orthorhombic RaCO3 [Pnma] | r2SCAN+rVV10 | formation energy: -2.42 eV/atom
ThCu4Cd [F-43m] | r²SCAN | volume: 16.2 Å³/atom
hexagonal K5Cu3Hf4O12 [P-62m] | HSEsol | formation energy: -2.45 eV/atom
triclinic LiCrF6 [P-1] | r2SCAN+U+rVV10 | bulk modulus: 18 GPa
Ti3ZnGa8 [P4/mmm] | r²SCAN | magnetic moment: 0.00 μB/atom
tetragonal TiFeNi4Al2(100) slab [P4/mmm] | r²SCAN | surface energy: 1.91 J/m2
chalcopyrite MgGeAs2 | HSE06 with spin-orbit coupling | excess of the least direct gap over the band gap by HSE06 with spin-orbit coupling: 0.00 eV | narrowing of HSE06's band gap by spin-orbit coupling: 0.06 eV
AgMgIn2V3O12 [C2/c] | GGA-PBEsol | magnetic moment: 0.00 μB/atom